1. W (tungsten) (Im-3m, cubic), Ga substituting for W at a ⟨100⟩ edge dislocation, b = ⟨100⟩, ξ ∥ ⟨011⟩, (011) glide plane, defect repeated periodically every 8.9 Å along the line: PBEsol d_NN(Ga) at the dislocation core 2.53 angstrom, q_Löwdin(Ga) at the dislocation core -0.84 e, core-centre distance of the minimum-energy site 1.6 angstrom, ΔV/V (Voronoi) of its most favorable site in the clean core -5.7 %